{"formula": "MgScTiS4", "sg": "No. 74", "case": "Hf replacing Ti (Hf_Ti), substitution level 1/4", "xc": "PET-OMat-S (machine-learned potential)", "substitution energy E_sub [eV]": -0.8}
{"formula": "FeRhCo2N", "sg": "P2/m", "case": "C substituting for N, 1 in 6", "xc": "HSE06 hybrid DFT", "remark": "doubtful: it includes the strain energy of another functional's geometry", "substitution energy E_sub [eV]": 1.0}
{"formula": "HP-clinoenstatite MgSiO3", "case": "H replacing O (H_O) (4-fold site), substitution level 1/24", "xc": "TM", "remark": "doubtful: it includes the strain energy of another functional's geometry", "substitution energy E_sub [eV]": 7.3}
{"formula": "α-Pt2Si", "case": "Ca replacing Pt (Ca_Pt), substitution level 1/16", "xc": "PET-OMat-S (machine-learned potential)", "remark": "doubtful", "substitution energy E_sub [eV]": 1.6}
{"formula": "O1-NiO2", "sg": "P-3m1", "case": "P substituting for O, 1 in 18", "xc": "r²SCAN+D3(BJ)", "remark": "doubtful", "substitution energy E_sub [eV]": -1.6}
{"formula": "CaGa2As2O7", "sg": "R32", "case": "S substituting for O (2-fold site), 1 in 21", "xc": "DFT (PBEsol)", "substitution energy E_sub [eV]": 2.4}
{"formula": "BaPd2P4", "sg": "No. 139", "case": "O replacing P (O_P), substitution level 1/16", "xc": "DFT (PBEsol)", "substitution energy E_sub [eV]": -0.4}
{"formula": "ZnCr2SnO6", "sg": "R3", "case": "F substituting for O (site 2 of 2), 1 in 24", "xc": "HSE06 hybrid DFT", "remark": "doubtful: it includes the strain energy of another functional's geometry", "substitution energy E_sub [eV]": 1.0}
{"formula": "In2SnBi2", "sg": "C2/m", "case": "Cd substituting for In (2-fold site), 1 in 12", "xc": "MACE-MPA-0 (machine-learned potential)", "remark": "doubtful", "substitution energy E_sub [eV]": 0.1}
{"formula": "SnGe3O8", "sg": "No. 10", "case": "Cl replacing O (Cl_O) (site 3 of 4), substitution level 1/32", "xc": "r2SCAN meta-GGA", "substitution energy E_sub [eV]": 4.9}
{"formula": "Pt3ZrTeSe7", "sg": "No. 156", "case": "S replacing Se (S_Se) (site 7 of 7), substitution level 1/21", "xc": "r²SCAN+D3(BJ)", "substitution energy E_sub [eV]": 0.0}
{"formula": "ScFe2Al4", "sg": "No. 139", "case": "Ge replacing Al (Ge_Al), substitution level 1/16", "xc": "DFT (PBEsol)", "substitution energy E_sub [eV]": 0.0}
{"formula": "Heusler MnCo2Si", "case": "Ge replacing Mn (Ge_Mn), substitution level 1/8", "xc": "MS-B86bl", "remark": "doubtful: it includes the strain energy of another functional's geometry", "substitution energy E_sub [eV]": 0.9}
{"formula": "Pt2Cu2Al", "sg": "No. 166", "case": "Au replacing Pt (Au_Pt), substitution level 1/14", "xc": "DFT (PBEsol)", "substitution energy E_sub [eV]": 0.3}
{"formula": "Rb2TiCl4Br2", "sg": "No. 139", "case": "S replacing Cl (S_Cl), substitution level 1/16", "xc": "SevenNet-0 (machine-learned potential)", "substitution energy E_sub [eV]": 1.9}
{"formula": "chalcopyrite MgSiP2", "case": "Sn replacing Mg (Sn_Mg), substitution level 1/10", "xc": "PET-MAD-S 1.6 (machine-learned potential)", "substitution energy E_sub [eV]": 2.5}